{"formula": "tetragonal Ru2Al3", "sg": "I4/mmm", "case": "vacancy-assisted titanium migration, on the Ru sublattice, in a pair with one Ru vacancy", "xc": "optB86b-vdW on r2SCAN geometries", "remark": "not checked against measurements; a structure wasn't relaxed in its final electronic state", "solute–vacancy binding energy (positive = attractive) [eV]": 0.02}
{"formula": "tetragonal ZrSiO4", "sg": "I41/amd", "case": "hydrogen–yttrium defect pair (H(i)–Y(Zr)), charge -1, spin 1/2, about C1 symmetry, nucleus: Zr with 8 O at 2.16 to 2.35 Å and 1 H at 2.55 Å, with the most spin", "xc": "HSE06", "remark": "hardly checked against measurements for such a metal; this charge is never the stable one; much of the isotropic part may be the PAW potential's error; the isotropic part is numerically unsure by about 3 MHz; the orbital term is left out, and may be large; the isotropic part lacks core polarization", "zirconium-91 principal hyperfine coupling (smallest in magnitude) [MHz]": 129, "A(⁹¹Zr) principal value (middle in magnitude) [MHz]": 139, "A(⁹¹Zr) principal value (largest in magnitude) [MHz]": 214}
{"formula": "GaAs", "case": "sulfur–gallium defect pair (S(As)–Ga(As)), charge 0, Cs symmetry, atom: the defect's S, with 4 Ga as neighbours", "xc": "PBEsol at r2SCAN's lattice", "largest wavenumber from the one-atom partial Hessian (rest of the 64-site supercell frozen, one k-point) [cm-1]": 245}
{"formula": "hydroxylated hexagonal-phase La2O3 (0001) (OH coverage = 10.0 nm⁻²)", "case": "reaction O-H* + O-Ta(NMe2)4* → (O)2Ta(NMe2)3* + HNMe2 (later ligand exchange; following O-H* + Ta(NMe2)5 → O-Ta(NMe2)4* + HNMe2; the grafted Ta is bonded to one O of the surface), 1.20 nm² simulation cell", "xc": "transition-state theory on ωB97M-V//r2SCAN+rVV10", "remark": "r2SCAN+rVV10 missed its lab check on barriers; the products lie above the transition state; this method's largest rise lies between other states", "log10 of the rate constant in s⁻¹ at 100 °C": 8.1, "log10 of the rate constant in s⁻¹ at 200 °C": 9.0, "log10 of the rate constant in s⁻¹ at 300 °C": 9.6, "log10 of the rate constant in s⁻¹ at 400 °C": 10.1}
{"formula": "bixbyite In2O3 exposing an adsorbate-free (111) plane", "case": "Cl atom (in Cl3Zr; bonded to Zr) of reacted ZrCl4 (split into Cl3Zr (on In and O) and Cl (on In)), areal coverage of 0.56 per square nanometer", "xc": "r2SCAN+rVV10", "remark": "other products may be lower", "r(Cl-Zr) [Å]": 2.34, "vertical position with respect to the top non-H surface atom prior to adsorption [Å]": 2.8}
{"formula": "α-MoO3", "case": "selenium on the oxygen site, Wyckoff position 4c, 1-fold coordinated by Mo, mean distance 1.67 Å, elemental reservoirs", "xc": "HSE06", "remark": "not checked against measurements", "defect formation energy at mid-gap [eV]": 2.40, "q minimizing the formation energy E_f(q) at E_F = E_g/2 above the VBM [e]": 3, "ΔE_f(q = +4) with the Fermi energy at the VBM [eV]": -4.48, "ΔE_f(q = +3) with the Fermi energy at the VBM [eV]": -2.88, "ΔE_f(q = +2) with the Fermi energy at the VBM [eV]": -0.88}
{"formula": "amorphous InZnO_x (In/Zn = 1/1)", "case": "In atom (bonded to 6 O; 3.09 Å from the defect) at interstitial H (charge +1; as a hydroxyl; nearest metals In at 2.6 Å, In at 2.7 Å, In at 2.7 Å, In at 2.8 Å and In at 2.9 Å)", "xc": "LAK on r2SCAN geometries", "remark": "such values missed their lab check, which had only other elements; a learned potential made the glass", "¹¹⁵In quadrupolar coupling constant C_Q [MHz]": 149}
{"formula": "Si on Al's site near the interface of Al2O3 on Si(001)", "case": "lower Si(001)/a-Al2O3 interface (interface 2), 7.1 Å into the a-Al2O3, site bonded to 5 O", "xc": "r2SCAN", "remark": "one site in one model; shallow levels aren't counted; includes a wider rearrangement of the stack", "charge state of lowest formation energy over the whole Si band gap [e]": 1}
{"formula": "α-quartz SiO2", "sg": "P3221", "case": "Al on Si's site next to a vacancy of O, net spin 0 μB at charge +1 and 1 μB at charge 0, in a metastable form at charge 0", "xc": "HISS", "remark": "one charge is never the lowest (negative U); such values missed their lab check", "vertical excitation energy from the defect level to the CBM, initial charge state 0 [eV]": 4.24, "vertical emission energy for recombination of a valence band hole with the defect in charge state 0 [eV]": 4.73}
{"formula": "Ge", "case": "substitutional mercury atom, S = 1/2 center of roughly Cs symmetry in charge state -1, lattice constants from experiment", "xc": "r2SCAN on HSE06 geometries", "remark": "probably depends on the cell's size; sensitive to the k-mesh", "total net spin on germanium atoms [electrons]": 0.91, "total net spin on mercury atoms [electrons]": 0.09}
{"formula": "F-43m BAs with [Si_As] = 1.1×10²¹ cm⁻³ (3.12% of As sites)", "case": "periodic dopants in the neutral charge state, lattice vectors of the r2SCAN-relaxed undoped host, spin-orbit effects omitted", "xc": "r2SCAN", "remark": "not checked against measurements", "Fermi level position below the VBM in a rigid-band model of the undoped host with the same number of holes [eV]": 0.391, "rigid-band density of states at the Fermi level of the undoped host at the same hole concentration [per eV per cm³]": 4.7e+21}
{"formula": "cubic Nb", "sg": "Im-3m", "case": "fluorine interstitial defect, HF and H2 partial pressures of 1 bar each, compound formation neglected", "xc": "r2SCAN", "remark": "not checked against measurements", "log₁₀ solubility of F (F/host atomic ratio) at 100 °C": -9.7, "log₁₀ solubility of F (F/host atomic ratio) at 400 °C": -7.1, "log₁₀ solubility of F (F/host atomic ratio) at 800 °C": -5.8}